zinc-blende BeS (F-43m, #216) was studied in r2SCAN, where its Debye average elastic wave velocity (v_m) equals 5.98 km/s, its maximum sound velocity over all directions equals 9.51 km/s, its lowest elastic wave velocity along any direction equals 4.62 km/s, its longitudinal acoustic impedance of the polycrystalline aggregate equals 21.2 MRayl and its minimum lattice thermal conductivity at room temperature (Cahill model) equals 1.36 W/m-K.

AgZn2InTe4 (I-42m, #121) was studied in r2SCAN+rVV10, where its Debye average elastic wave velocity (v_m) equals 1.97 km/s, its maximum sound velocity over all directions equals 3.74 km/s, its lowest elastic wave velocity along any direction equals 1.40 km/s, its longitudinal acoustic impedance of the polycrystalline aggregate equals 20.7 MRayl and its minimum lattice thermal conductivity at room temperature (Cahill model) equals 0.39 W/m-K.

Within r2SCAN, Al2TeS2 (I41md, #109) is found to have a Debye average elastic wave velocity (v_m) of 2.96 km/s, a maximum sound velocity over all directions of 4.69 km/s, a lowest elastic wave velocity along any direction of 2.28 km/s, a longitudinal acoustic impedance of the polycrystalline aggregate of 14.0 MRayl and a minimum lattice thermal conductivity at room temperature (Cahill model) of 0.59 W/m-K.

Within r2SCAN, HgIn2S4 thiospinel is found to have a Debye average elastic wave velocity (v_m) of 2.22 km/s, a maximum sound velocity over all directions of 4.66 km/s, a lowest elastic wave velocity along any direction of 1.38 km/s, a longitudinal acoustic impedance of the polycrystalline aggregate of 24.2 MRayl and a minimum lattice thermal conductivity at room temperature (Cahill model) of 0.53 W/m-K.

Within r2SCAN, In2SnTe (I-42d, #122) is found to have a Debye average elastic wave velocity (v_m) of 1.95 km/s, a maximum sound velocity over all directions of 3.50 km/s, a lowest elastic wave velocity along any direction of 1.36 km/s, a longitudinal acoustic impedance of the polycrystalline aggregate of 17.8 MRayl and a minimum lattice thermal conductivity at room temperature (Cahill model) of 0.34 W/m-K.

Within r2SCAN, AgCd2AlSe4 (I-42m, #121) is found to have a Debye average elastic wave velocity (v_m) of 1.98 km/s, a maximum sound velocity over all directions of 4.05 km/s, a lowest elastic wave velocity along any direction of 1.34 km/s, a longitudinal acoustic impedance of the polycrystalline aggregate of 20.1 MRayl and a minimum lattice thermal conductivity at room temperature (Cahill model) of 0.44 W/m-K.

Rb2HfO3 (Pnma, #62) was studied in r2SCAN, where its Debye average elastic wave velocity (v_m) equals 2.13 km/s, its maximum sound velocity over all directions equals 4.95 km/s, its lowest elastic wave velocity along any direction equals 1.29 km/s, its longitudinal acoustic impedance of the polycrystalline aggregate equals 21.5 MRayl and its minimum lattice thermal conductivity at room temperature (Cahill model) equals 0.57 W/m-K.

Within r2SCAN, CsYZnTe3 (Cmcm, #63) is found to have a Debye average elastic wave velocity (v_m) of 1.68 km/s, a maximum sound velocity over all directions of 3.49 km/s, a lowest elastic wave velocity along any direction of 0.98 km/s, a longitudinal acoustic impedance of the polycrystalline aggregate of 13.6 MRayl and a minimum lattice thermal conductivity at room temperature (Cahill model) of 0.29 W/m-K.

MgZn4Te5 (I-4, #82) was studied in r2SCAN, where its Debye average elastic wave velocity (v_m) equals 2.27 km/s, its maximum sound velocity over all directions equals 4.07 km/s, its lowest elastic wave velocity along any direction equals 1.65 km/s, its longitudinal acoustic impedance of the polycrystalline aggregate equals 19.9 MRayl and its minimum lattice thermal conductivity at room temperature (Cahill model) equals 0.44 W/m-K.

CuMg2InS4 (Pmn21, #31) was studied in r2SCAN+rVV10, where its Debye average elastic wave velocity (v_m) equals 2.87 km/s, its maximum sound velocity over all directions equals 5.77 km/s, its lowest elastic wave velocity along any direction equals 2.35 km/s, its longitudinal acoustic impedance of the polycrystalline aggregate equals 18.1 MRayl and its minimum lattice thermal conductivity at room temperature (Cahill model) equals 0.68 W/m-K.

Mg3ZnTe4 (P-43m) was studied in r2SCAN+rVV10, where its Debye average elastic wave velocity (v_m) equals 2.10 km/s, its maximum sound velocity over all directions equals 4.06 km/s, its lowest elastic wave velocity along any direction equals 1.49 km/s, its longitudinal acoustic impedance of the polycrystalline aggregate equals 16.1 MRayl and its minimum lattice thermal conductivity at room temperature (Cahill model) equals 0.41 W/m-K.

AgGa3As2Se2 (P-4m2, #115) was studied in r2SCAN+rVV10, where its Debye average elastic wave velocity (v_m) equals 2.47 km/s, its maximum sound velocity over all directions equals 4.63 km/s, its lowest elastic wave velocity along any direction equals 1.88 km/s, its longitudinal acoustic impedance of the polycrystalline aggregate equals 23.8 MRayl and its minimum lattice thermal conductivity at room temperature (Cahill model) equals 0.56 W/m-K.

CuAu-ordered InAlAs2 (P-4m2) was studied in r2SCAN, where its Debye average elastic wave velocity (v_m) equals 3.03 km/s, its maximum sound velocity over all directions equals 5.21 km/s, its lowest elastic wave velocity along any direction equals 2.24 km/s, its longitudinal acoustic impedance of the polycrystalline aggregate equals 23.3 MRayl and its minimum lattice thermal conductivity at room temperature (Cahill model) equals 0.62 W/m-K.

Within r2SCAN, beta-Mg3As2 (P-3m1) is found to have a Debye average elastic wave velocity (v_m) of 2.98 km/s, a maximum sound velocity over all directions of 5.85 km/s, a lowest elastic wave velocity along any direction of 1.88 km/s, a longitudinal acoustic impedance of the polycrystalline aggregate of 18.1 MRayl and a minimum lattice thermal conductivity at room temperature (Cahill model) of 0.71 W/m-K.

wurtzite-kesterite Ag2ZnSiS4 was studied in r2SCAN, where its Debye average elastic wave velocity (v_m) equals 2.43 km/s, its maximum sound velocity over all directions equals 5.17 km/s, its lowest elastic wave velocity along any direction equals 1.97 km/s, its longitudinal acoustic impedance of the polycrystalline aggregate equals 20.3 MRayl and its minimum lattice thermal conductivity at room temperature (Cahill model) equals 0.62 W/m-K.

ZnPt3O6 (Cmmm) was studied in r2SCAN+rVV10, where its Debye average elastic wave velocity (v_m) equals 2.73 km/s, its maximum sound velocity over all directions equals 5.97 km/s, its lowest elastic wave velocity along any direction equals 1.23 km/s, its longitudinal acoustic impedance of the polycrystalline aggregate equals 59.5 MRayl and its minimum lattice thermal conductivity at room temperature (Cahill model) equals 1.00 W/m-K.

Within r2SCAN, BiIrS (P213) is found to have a Debye average elastic wave velocity (v_m) of 2.87 km/s, a maximum sound velocity over all directions of 4.73 km/s, a lowest elastic wave velocity along any direction of 2.41 km/s, a longitudinal acoustic impedance of the polycrystalline aggregate of 54.7 MRayl and a minimum lattice thermal conductivity at room temperature (Cahill model) of 0.69 W/m-K.

Within r2SCAN, Ba3Ga3TaSi2O14 (P321, #150) is found to have a Debye average elastic wave velocity (v_m) of 3.33 km/s, a maximum sound velocity over all directions of 5.78 km/s, a lowest elastic wave velocity along any direction of 2.79 km/s, a longitudinal acoustic impedance of the polycrystalline aggregate of 30.2 MRayl and a minimum lattice thermal conductivity at room temperature (Cahill model) of 0.96 W/m-K.

Cu2Nb2O7 (P-1, #2) was studied in r2SCAN+U, where its Debye average elastic wave velocity (v_m) equals 2.96 km/s, its maximum sound velocity over all directions equals 6.95 km/s, its lowest elastic wave velocity along any direction equals 2.09 km/s, its longitudinal acoustic impedance of the polycrystalline aggregate equals 24.6 MRayl and its minimum lattice thermal conductivity at room temperature (Cahill model) equals 0.94 W/m-K.

MgZnO2 (Pna21) was studied in r2SCAN, where its Debye average elastic wave velocity (v_m) equals 3.68 km/s, its maximum sound velocity over all directions equals 6.94 km/s, its lowest elastic wave velocity along any direction equals 3.23 km/s, its longitudinal acoustic impedance of the polycrystalline aggregate equals 29.1 MRayl and its minimum lattice thermal conductivity at room temperature (Cahill model) equals 1.17 W/m-K.

Within r2SCAN+U+rVV10, MgO (Fm-3m, #225) is found to have a Debye average elastic wave velocity (v_m) of 6.78 km/s, a maximum sound velocity over all directions of 10.23 km/s, a lowest elastic wave velocity along any direction of 5.59 km/s, a longitudinal acoustic impedance of the polycrystalline aggregate of 35.8 MRayl and a minimum lattice thermal conductivity at room temperature (Cahill model) of 1.74 W/m-K.

Within r2SCAN+rVV10, Mg2ZnO3 (P-3m1, #164) is found to have a Debye average elastic wave velocity (v_m) of 5.23 km/s, a maximum sound velocity over all directions of 8.63 km/s, a lowest elastic wave velocity along any direction of 4.03 km/s, a longitudinal acoustic impedance of the polycrystalline aggregate of 39.2 MRayl and a minimum lattice thermal conductivity at room temperature (Cahill model) of 1.58 W/m-K.

Within r2SCAN+rVV10, wurtzite MgSe (P63mc, #186) is found to have a Debye average elastic wave velocity (v_m) of 2.54 km/s, a maximum sound velocity over all directions of 4.83 km/s, a lowest elastic wave velocity along any direction of 2.17 km/s, a longitudinal acoustic impedance of the polycrystalline aggregate of 15.5 MRayl and a minimum lattice thermal conductivity at room temperature (Cahill model) of 0.55 W/m-K.

Lu2Sn2O7 (Fd-3m, #227) was studied in r2SCAN, where its Debye average elastic wave velocity (v_m) equals 3.91 km/s, its maximum sound velocity over all directions equals 6.45 km/s, its lowest elastic wave velocity along any direction equals 3.35 km/s, its longitudinal acoustic impedance of the polycrystalline aggregate equals 53.1 MRayl and its minimum lattice thermal conductivity at room temperature (Cahill model) equals 1.16 W/m-K.

Within r2SCAN, PrZnSbO (P4/nmm, #129) is found to have a Debye average elastic wave velocity (v_m) of 2.18 km/s, a maximum sound velocity over all directions of 4.81 km/s, a lowest elastic wave velocity along any direction of 1.48 km/s, a longitudinal acoustic impedance of the polycrystalline aggregate of 26.6 MRayl and a minimum lattice thermal conductivity at room temperature (Cahill model) of 0.55 W/m-K.

K3Y(BO3)2 (Pnnm, #58) was studied in r2SCAN, where its Debye average elastic wave velocity (v_m) equals 2.28 km/s, its maximum sound velocity over all directions equals 7.92 km/s, its lowest elastic wave velocity along any direction equals 1.07 km/s, its longitudinal acoustic impedance of the polycrystalline aggregate equals 17.9 MRayl and its minimum lattice thermal conductivity at room temperature (Cahill model) equals 0.90 W/m-K.

Within r2SCAN, cubic double perovskite Ba2ScTaO6 is found to have a Debye average elastic wave velocity (v_m) of 4.22 km/s, a maximum sound velocity over all directions of 6.52 km/s, a lowest elastic wave velocity along any direction of 3.80 km/s, a longitudinal acoustic impedance of the polycrystalline aggregate of 46.1 MRayl and a minimum lattice thermal conductivity at room temperature (Cahill model) of 1.14 W/m-K.

Within r2SCAN+U, Zn3In2Te6 (C2, #5) is found to have a Debye average elastic wave velocity (v_m) of 2.04 km/s, a maximum sound velocity over all directions of 3.52 km/s, a lowest elastic wave velocity along any direction of 1.47 km/s, a longitudinal acoustic impedance of the polycrystalline aggregate of 18.2 MRayl and a minimum lattice thermal conductivity at room temperature (Cahill model) of 0.37 W/m-K.

AgTaWO6 (R3, #146) was studied in r2SCAN, where its Debye average elastic wave velocity (v_m) equals 1.90 km/s, its maximum sound velocity over all directions equals 5.36 km/s, its lowest elastic wave velocity along any direction equals 0.87 km/s, its longitudinal acoustic impedance of the polycrystalline aggregate equals 37.8 MRayl and its minimum lattice thermal conductivity at room temperature (Cahill model) equals 0.76 W/m-K.

Ra5MoN5 (C2/m, #12) was studied in r2SCAN+rVV10, where its Debye average elastic wave velocity (v_m) equals 1.60 km/s, its maximum sound velocity over all directions equals 3.26 km/s, its lowest elastic wave velocity along any direction equals 0.91 km/s, its longitudinal acoustic impedance of the polycrystalline aggregate equals 19.2 MRayl and its minimum lattice thermal conductivity at room temperature (Cahill model) equals 0.34 W/m-K.

Within r2SCAN, ZnInAsTe (R3m, #160) is found to have a Debye average elastic wave velocity (v_m) of 2.40 km/s, a maximum sound velocity over all directions of 4.24 km/s, a lowest elastic wave velocity along any direction of 1.75 km/s, a longitudinal acoustic impedance of the polycrystalline aggregate of 22.1 MRayl and a minimum lattice thermal conductivity at room temperature (Cahill model) of 0.47 W/m-K.

MnGa2O4 (Fd-3m, #227) was studied in r2SCAN+U, where its Debye average elastic wave velocity (v_m) equals 3.89 km/s, its maximum sound velocity over all directions equals 7.41 km/s, its lowest elastic wave velocity along any direction equals 2.78 km/s, its longitudinal acoustic impedance of the polycrystalline aggregate equals 39.7 MRayl and its minimum lattice thermal conductivity at room temperature (Cahill model) equals 1.27 W/m-K.